Crystal	Space group	Case	Theory	Workfunction [eV]
(211)-oriented cubic Pt3Cd surface	Pm-3m	-	r2SCAN	5.0
Nb3Si	I-4	(110) surface	r2SCAN	3.7
(10-11)-oriented trigonal PrAl2Si2 surface	P-3m1	-	r2SCAN	3.5
Fe3Co2	I4/mmm	(105) surface	r2SCAN	4.9
Mg2Ni3Si	R-3m	(10-11) surface, no spin	r2SCAN	3.4
(11-1)-oriented monoclinic CrMn8Ni9Al18 surface	C2/m	-	r2SCAN	4.7
(010)-oriented orthorhombic YZr4N5 surface	Immm	-	r2SCAN	1.9
(01-12)-oriented rhombohedral Y2NiIr3 surface	R-3m	no spin	r2SCAN	3.7
(010)-oriented orthorhombic TbY2Pd surface	Pnma	-	r2SCAN	2.9
(011)-oriented monoclinic Ni3PtSi4 surface	P2_1/m	no spin	r2SCAN	4.8
(10-10)-oriented hexagonal Sc2RuAl3 surface	P6_3/mmc	-	r2SCAN	3.5
Y2InN	P63/mmc	(10-10) surface	r2SCAN	3.1
(102)-oriented monoclinic HfZr5N3 surface	C2/m	-	r2SCAN	3.2
(131)-oriented orthorhombic Fe3Al2Si4 surface	Cmcm	no spin	r2SCAN	4.4
(010)-oriented orthorhombic Hf5Zr3N2 surface	Ibam	-	r2SCAN	3.8
(010)-oriented orthorhombic LaSn2 surface	Cmmm	-	r2SCAN+rVV10	3.2
Ca2Pd3	Immm	(103) surface	r2SCAN	3.2
(110)-oriented Heusler LiNi2Ge surface	-	no spin	r2SCAN	4.0
(01-12)-oriented rhombohedral Ag6TcF12 surface	R-3	-	r2SCAN	6.4
(011)-oriented orthorhombic La3Ru surface	Pnma	-	r2SCAN	2.6
HfZn2Al	P4/mmm	(111) surface	r2SCAN	4.2
(010)-oriented orthorhombic Sc2GaAs surface	Cmcm	-	r2SCAN+rVV10	4.1
HfTa2C2	Immm	(001) surface	r2SCAN	2.8
(001)-oriented tetragonal LaScSi surface	I4/mmm	-	r2SCAN	2.2
(201)-oriented monoclinic Bi3Te2Se2 surface	C2/m	-	r2SCAN+rVV10	4.4
(211)-oriented cubic Zr6ZnGa surface	Pm-3	-	r2SCAN	3.6
(11-2)-oriented monoclinic Fe2Al surface	C2/m	-	r2SCAN	4.6
(010)-oriented monoclinic Pd5Te2 surface	C2/m	-	r2SCAN	4.8
(105)-oriented orthorhombic Er5As4Se surface	Immm	-	r2SCAN+rVV10	3.5
(20-1)-oriented zeta-MnZn13 surface	-	-	r2SCAN	4.2
(10-11)-oriented MgZn2-type YTc2 surface	-	-	r2SCAN+rVV10	3.1
Mg4Hg3Sn	P4/mmm	(104) surface	r2SCAN	4.0